| crystal | symmetry | functional | electron work function [eV] |
|---|---|---|---|
| (110) NbW9 surface | No. 123 | r2SCAN | 4.77 |